Simulation summary

Compound, System, Method, Remark, Result
non-crystalline SiO2 with 4.1 surface OH per nm², "reaction O-H* + O-Cu(dmap)* → (O)2Cu* + Hdmap (later ligand exchange; following O-H* + Cu(dmap)2 → O-Cu(dmap)* + Hdmap; the grafted Cu is bonded to one O of the surface; dmap = 1-dimethylamino-2-propoxo), 1.45 nm² cell", RPBE//r2SCAN+rVV10, r2SCAN+rVV10 missed its lab check on barriers; may be largely strain; one patch of a glass that a learned potential made, "energy barrier from a local minimum to a saddle point, largest along the path 0.57 eV; reverse barrier height with respect to the products in their adsorbed state 0.33 eV; overall barrier height, largest energy difference between any state and a later, higher one, counting desorption 1.44 eV"
GaN(0001) with three F for every four top Ga atoms, "ligand transfer F* + Si(CH3)4 → CH3* + SiF(CH3)3, which hands CH3 to a top Ga atom (originally bonded to 3 N and 3 F), 1.40 nm² cell", ωB97M-V//r2SCAN+rVV10, r2SCAN+rVV10 missed its lab check on barriers; a higher saddle may lie on the way; the polar slab has an unscreened field, "forward activation barrier starting from the adsorbed reactant 0.45 eV; relative energy of the transition state, with the separated reactants as zero -0.52 eV; energy barrier of the back reaction from the adsorbed products 1.16 eV"
"Ge(111) with a full layer of H, one on each top Ge atom", "etch step (*Ge)GeH2Cl + H(g) → *Ge• + GeH3Cl(g) (H• breaking the last Ge-Ge back bond), 1.25 nm² cell", HSE06-D3(BJ)//r2SCAN+rVV10 with a ωB97M-V cluster correction, r2SCAN+rVV10 missed its lab check on barriers; semilocal DFT tends to lower or remove radicals' barriers, "forward activation barrier starting from the adsorbed reactant 0.27 eV; relative energy of the transition state, with the separated reactants as zero 0.31 eV; energy barrier of the back reaction from the adsorbed products 1.53 eV; maximum energy climb along the path through desorption, from any state to a later one 0.36 eV"
(110)-oriented silicon in which every top surface atom carries one H atom, "etch step (*Si)(*SiH)2SiBr + H2O(g) → (*Si)(*SiH)SiBr(OH) + *SiH2 (H2O breaking the Si-Si chain bond), 1.25 nm² cell", rev-vdW-DF2//r2SCAN+rVV10, r2SCAN+rVV10 missed its lab check on barriers, E(TS) − E(adsorbed reactants) 2.32 eV; transition-state energy minus the sum of the isolated reactant energies 2.14 eV; ΔE‡_rev 1.46 eV
"Si3N4 (amorphous, surface NH2: 4.3 nm⁻², surface NH: 4.3 nm⁻²)", "etch step (*N)SiF3 + HF(g) + HF(g) → *NH + HF(g) + SiF4(g) (HF breaking the last Si-N back bond, with a second HF as the proton's relay; once the site has reacted with 2 HF), at the Si that starts bonded to F at 1.57, F at 1.58, F at 1.59 and N at 1.68 Å, whose 1.68 Å bond breaks, 1.16 nm² cell", RPBE//r2SCAN+rVV10, "r2SCAN+rVV10 missed its lab check on barriers; a barrierless path may exist; a higher saddle may lie on the way; a proton is already shared or passed in the adsorbed state; its edge-sharing tetrahedra may be unusually reactive; one patch of a glass that a learned potential made; one site of one small amorphous model; the reference surface relaxed to a lower form; the saddle covers only a later part of the step; the surface is metastable, as it has a lower form", E(TS) − E(adsorbed reactants) 1.03 eV